Calculated properties

Sc2ZnAl3 (P63/mmc), (10-10) surface, 4.6 Å film by r²SCAN+rVV10 (remark: doubtful) -> N(E) within ~0.2 eV of EF 0.891 states/eV per atom
SnZr4Se5Te5 (P3m1, No. 156) by r²SCAN+D3(BJ) -> lattice parameter a 3.897 angstrom, cell parameter along the c axis 32.44 angstrom
Al2BaGe2 (I4/mmm, No. 139), (101)-oriented surface, 12.1 Å thick film by EV93 -> work function Φ 3.71 eV
ordered K0.5Na0.5TlCl4 (I-4, No. 82) by DFT-LDA (remark: doubtful: it includes the strain energy of another functional's geometry) -> E_mix (ref. KTlCl4 and NaTlCl4, both I41/a) 6.860 meV atom⁻¹